DFT results

DFT (r2SCAN) predicts that Zr3Zn3Al in Imm2 has a plasma frequency of 3.40 eV, a rms Fermi velocity of 3.34 ×10⁵ m/s, a resistivity times mean free path of 16.5 ×10⁻¹⁶ Ω m², a lowest plasma frequency of 1.94 eV, a highest plasma frequency of 4.80 eV and a resistivity times mean free path along best axis of 8.72 ×10⁻¹⁶ Ω m².